At the PBEsol on HSE06 bands+SOC level, wurtzite BP in P63mc (at 2 GPa) (remark: doubtful) shows a directionally averaged electron mobility at 300 K of 3420 cm² V⁻¹ s⁻¹, an electron mobility perpendicular to the c axis at 300 K of 2739 cm² V⁻¹ s⁻¹, a c-axis component of the electron mobility tensor at 300 K of 4783 cm² V⁻¹ s⁻¹, a hole mobility at 300 K averaged over x, y and z of 1949 cm² V⁻¹ s⁻¹ and a μh in the basal plane at 300 K of 2097 cm² V⁻¹ s⁻¹. In the lab, BP (F-43m) at ambient pressure shows an electron mobility of 40 cm²/(V s) (300 K). In the lab, BP (sphalerite, F-43m) at ambient pressure shows a hole mobility of 70 cm²/(V s) (300 K, low-temperature form). In the lab, BP (sphalerite, low-temperature, F-43m) at ambient pressure shows a hole mobility of 70 cm²/(V s) (298 K).